crystal; space group; theory; remark; formation energy [eV per atom]
Al2NP; P3m1; PBEsol; -; -0.70
Ca1 O6 Pb1 Ti2; P4/mmm, tetragonal; revTPSS; doubtful: it includes the strain energy of another functional's geometry; -2.73
AsSb3Se2Te4; R3m; LDA; -; -0.10
Cd2 Pd1; I4/mmm, tetragonal; PET-OMat-S (machine-learned potential); doubtful: it includes the strain energy of another functional's geometry; -0.27
As1 Nb1 Se2 Te2; P-6m2, hexagonal; PBE+D3(BJ); -; -0.33
Al2 Fe3 Ho5; I2_13, cubic; PBE; -; -0.16
Ba1 O6 Sr1 Ti2; P4mm, tetragonal; r2SCAN; -; -3.44
Cr1 O2 Pt1; C2/m, monoclinic; PBE; -; -1.39